- monoclinic hafnium dioxide (No. 14), sulfur at the oxygen position adjacent to lutetium at the hafnium position, charge 0, spin 1/2, on the O site with 3 Hf at a mean 2.08 Å, about C1 symmetry, nucleus: Hf with 6 O at 2.05 to 2.23 Å and 1 S at 2.44 Å, 2.44 Å from the atom with the most spin: r2SCAN on HSE06 geometries (remark: this charge is never the stable one; the isotropic part lacks core polarization) A_iso(¹⁷⁷Hf) 7.64 MHz, ¹⁷⁷Hf anisotropic hyperfine parameter b (A∥ = a + 2b) 2.80 MHz
- HZO (No. 7), tantalum at the hafnium position adjacent to gallium at the hafnium position, polar orthorhombic phase, Hf and Zr in alternate (001) planes, charge +1, spin 1/2, about C1 symmetry, nucleus: Hf with 7 O at 2.03 to 2.37 Å, 2.37 Å from the atom with the most spin: PBEsol on HSE06 geometries (remark: a lower, rearranged state exists; the isotropic part lacks core polarization) A_iso(¹⁷⁷Hf) -10.1 MHz, ¹⁷⁷Hf anisotropic hyperfine parameter b (A∥ = a + 2b) 0.36 MHz